* OH-terminated amorphous SiO<sub>2</sub> (4.1 OH nm⁻²), C atom (in C2H6HfO2; bonded to 3 H and O; 3.2 Å above the adsorbate-free surface's top heavy atom) of the adsorbed product of the step O-H* + O-Hf(OMe)3* → (O)2Hf(OMe)2* + MeOH (earlier: Hf(OMe)4 monomer binds at O-H and loses OMe as MeOH), 0.69 nm⁻² coverage: r2SCAN ΔSCF on r2SCAN+rVV10 geometries (remark: its lab check passed, but had no case like this; one small patch, and a learned potential made the glass; the surface is metastable, as it has a lower form; the product may have lower forms) C 1s BE (vs. E<sub>vac</sub> of the adsorbate-free surface, one-point calibration to experiment) 292.33 eV